Crystal  Symmetry  Functional  Formation energy from the elements [eV atom⁻¹]
K1 N1 Sr1  P4<sub>2</sub>/mmc  PBE  0.33